According to r²SCAN+U, O6 U1 W1 (space group P2$_{1}$/c, No. 14) has a magnetic moment of 0.0 μ_B/atom.
According to r2SCAN, C8 Ti1 (space group P6/mmm, No. 191) has a magnetic moment of 0.0 μ_B/atom.